First-principles data

Q: What does LDA on r2SCAN+rVV10 geometries give for a free-standing (101) film of 6 cation layers cut from anatase (I41/amd) TiO2 (2×1 cell, bare, doped with 1 Si for Ti per 39 Å² cell, dopants in the second cation layer) (remark: not checked against measurements)?
A: The solution energy (taking up α-cristobalite and giving off rutile TiO2) is 0.527 eV per Si and the E_vac offset change vs. undoped film (dopant-side face − far face) is 0.00 eV.